First-principles data

DFT (PBEsol) gives the (112̄0) facet of trigonal TaNbN [P3m1] (6.2 Å thick film) a nearest-neighbor distance averaged over all atoms of 2.073 Å, a film thickness (nucleus to nucleus) of 4.614 Å and a shortest nearest-neighbor distance of 2.014 Å.
r2SCAN meta-GGA predicts that an isolated sheet of Pt₂Pd₂Se₄TeS₃ has an enthalpy of formation of -0.29 eV per atom.
DFT (PBEsol) gives the (100) facet of tetragonal LaSi₂NbO₈ [I4̄m2] (3.4 Å thick film) a nearest-neighbor distance averaged over all atoms of 1.725 Å, a film thickness (nucleus to nucleus) of 2.598 Å and a shortest nearest-neighbor distance of 1.608 Å.
PBE+D4 predicts that In substituting for Au in AuBe [P213] (1 in 16) has an electronic DOS in a window of about ±0.4 eV centered on the Fermi energy of 0.137 states/eV per atom.
DFT (PBE) predicts that GeC3Si16 [P1] has an enthalpy of formation of 0.15 eV per atom.
MACE-MPA-0 (machine-learned potential) gives hexagonal Zr₃HfCr₂N₆ [P6̄2m] a compression modulus of 182 GPa.
PBE+D3(BJ) gives neutral Zn_Mg in trigonal ordered Mg₀.₅Zn₀.₅O [P3m1] (biaxially strained by -1.5% in the (0001) plane, supercell of 36 atoms, pure-element chemical potentials) (remark: doubtful: it includes the strain energy of another functional's geometry) an E_f of 2.52 eV.
r2SCAN meta-GGA gives F_O (3-fold site) in polar orthorhombic zirconia (1/16 substitution) a ΔE_sub of 1.28 eV.
revPBE+D3(BJ) gives neutral V_C (site 1 of 5) in 15R-silicon carbide [R3m] (supercell size: 40 atoms) a calculated max. energy gap near EF of 0.749 eV and a calculated HOMO-LUMO gap of 0.036 eV. Experiment gives undoped SiC (15R, R3m) a band gap of 3.02 eV.
DFT (PBE) predicts that hexagonal ordered MnSb₀.₅As₀.₅ [P6̄m2] has an electronic DOS in a window of about ±0.4 eV centered on the Fermi energy of 0.666 states/eV per atom, a near-EF spin polarization of -15.29 % and a largest local magnetic moment (spin contribution) of 3.031 μ_B.
DFT (PBE) gives the (112̄0) facet of ferroelectric lithium niobate (7.7 Å thick film) (remark: doubtful: it includes the strain energy of another functional's geometry) a surface energy γ of 1.04 J/m2.
HSE03 gives N_O (site 2 of 4) in rhombohedral CdZn₂O₃ [R3] (with 4.17% nitrogen) a calculated max. energy gap near EF of 0.739 eV.